DFT results

* zinc-blende GaAs (F-43m), interstitial Zn, charge +2: r2SCAN meta-GGA on-site force constant of Zn (in any direction) 4.7 eV/Å²
* pristine C54 TiSi2(001), surface Si atom (bonded to 2 Si and 3 Ti, and to 2 Si of the adsorbate; 0.1 Å below the adsorbate-free surface's top heavy atom) beside reacted Si2Cl6 (split into Cl2Si2 (on Si and Ti), 3 × Cl (on Ti) and Cl (on Si and Ti)), at a coverage of 0.64/nm²: RPBE ΔSCF on r²SCAN+rVV10 geometries (remark: its lab check passed, but had no case like this; the thin slab distorts; the surface is metastable, as it has a lower form; other products may be lower) core-level Si 2p3/2 binding energy (from the Fermi level, calibrated to one measured line) 99.44 eV, core-level Si 2p3/2 binding-energy shift (relative to the substrate's own line) 0.36 eV
* a single Ru adatom on two layers of pseudomorphic Co on Cu(100): r²SCAN+rVV10 (remark: not checked against measurements; the added element's arrangement is assumed) hopping diffusion barrier in the easiest direction 0.896 eV, barrier for exchange with a surface atom 1.459 eV
* HfO2 (polar orthorhombic, No. 29) doped with Al and Nb on 6.25% and 6.25% of the cation sites respectively, zero stress, single Hf28Al2Nb2O64 SQS, single domain, axis 1 ∥ long axis, axis 3 ∥ P (fluorite reference): r2SCAN meta-GGA (remark: not checked against measurements) elastic constant C44 90 GPa, elastic constant C55 73 GPa, elastic constant C66 118 GPa
* parallel bilayer of MgCl2 on H-MoTe2 in AbA BcA stacking, stacking listed bottom to top, anions in uppercase, layers strained to a common in-plane lattice constant: optB86b-vdW (remark: not checked against measurements; sensitive to the choice of valence shells) interlayer spacing between the facing atomic planes 3.405 Å
* neutral Al atom interacting with a neutral Fe atom in vacuum, state: lowest found, ratio: interaction energy / unscreened nuclear repulsion energy: scalar-relativistic r²SCAN (remark: not checked against measurements) screening function (1 Å apart) 0.0114, screening function (1.1 Å apart) 0.00787, screening function (1.2 Å apart) 0.00538, screening function (1.3 Å apart) 0.00367, screening function (1.4 Å apart) 0.00248, screening function (1.5 Å apart) 0.00160
* regular As-As bond with added 2 H near the interface of Al2O3 on As-terminated In0.5Ga0.5As(001), depth 1.2 Å in the In0.5Ga0.5As, upper As-terminated (001) face against Al2O3, interface 1: TASK (remark: one site in one model; one charge is only metastable; the same calculation in HSE06 missed its lab check) transition level above valence band of In0.5Ga0.5As (+1/0) -0.15 eV
* B(NH3)⁺ formation from gas-phase BF(NH3) (e⁻ + BF(NH3) → B(NH3)⁺ + F + 2e⁻): ωB97M-V//ωB97X-D3(BJ) (remark: not checked against measurements) thermochemical threshold energy at 0 K 13.16 eV